TaC (tantalum carbide) [#225], free-standing 0.67 nm thick (100) film, 3 atomic layers, 300 K, current along [001] by DFT (r2SCAN) (remark: not checked against measurements) → ballistic conductance per width 7.65 G₀/nm, ballistic conductance per cross-sectional area 0.885 ×10¹⁵ S/m², ratio to the bulk's ballistic conductance per area 0.941, ratio to the bulk's conductivity (at the same constant relaxation time) 0.777
Al3Os2 [#139], free-standing 0.67 nm thick (101) film, 11 atomic layers, both faces Al-terminated and cut 0.59 Å above the next Al layer, 300 K, current along [1-1-1] by DFT (r2SCAN) (remark: not checked against measurements) → ballistic conductance per width (Fermi level shifted by -0.2 eV) 3.61 G₀/nm, ballistic conductance per width (Fermi level shifted by -0.1 eV) 4.07 G₀/nm, ballistic conductance per width (Fermi level shifted by +0.1 eV) 3.23 G₀/nm, ballistic conductance per width (Fermi level shifted by +0.2 eV) 3.00 G₀/nm